DFT results

| Compound | Method | Remark | Γ_hop per path for step descent at 25 °C [s⁻¹] | Γ_hop per path for step descent at 100 °C [s⁻¹] | Γ_hop per path for step descent at 250 °C [s⁻¹] | Γ_hop per path for step descent at 400 °C [s⁻¹] |
|---|---|---|---|---|---|---|
| Au/Ir(100), single adatom at a close-packed step | transition-state theory on PBEsol with r2SCAN+rVV10's prefactor | the same calculation in r2SCAN+rVV10 missed its lab check on barriers | 0.27 | 110 | 94000 | 4e+06 |